{"compound": "rubidium niobate (RbNbO₃)", "space_group": "R3̄, no. 148", "method": "r²SCAN", "bulk modulus B [GPa]": 74}
{"compound": "Na₂InBi", "space_group": "Fm3̄m, no. 225", "method": "r2SCAN+rVV10", "total magnetic moment per atom [μB/atom]": 0.0}
{"compound": "MnSi₂O₅", "space_group": "C2/c, no. 15", "method": "r2SCAN+U", "enthalpy of formation [eV/atom]": -2.8}
{"compound": "LaMnFeCrN₄", "space_group": "P2₁/c, no. 14", "method": "r²SCAN", "theoretical energy band gap [eV]": 0.0}
{"compound": "RbLi(NO₃)₂", "space_group": "I4̄2d, no. 122", "method": "derived from DFT (r2SCAN)", "band gap of the r2SCAN starting point for G0W0 [eV]": 3.88}
{"compound": "Tc2ZnSi3", "space_group": "Amm2", "method": "a learned potential, quasi-harmonic to first order, on a structure that the potential relaxed and DFT didn't", "αc (300 K, MLIP) [10⁻⁶/K]": 8.8}
{"compound": "Sn4As2Se", "space_group": "R-3m", "method": "r2SCAN+rVV10", "total magnetic moment per atom [μB/atom]": 0.0}
{"compound": "ScIn3O3", "space_group": "R3", "method": "r²SCAN", "enthalpy of formation [eV/atom]": -2.0}